Calculated properties

| Formula | Space group | System | Theory | Specific surface energy [J/m²] |
|---|---|---|---|---|
| FeCo2Pt3Ni2 | P4mm | (110) surface, 5.7 Å film | DFT-r2SCAN | 2.2 |
| Mg₅Zn | P6̄m2 | (112̄0) surface plane, film thickness 7.8 Å | PET-OMat-S (machine-learned potential) | 0.6 |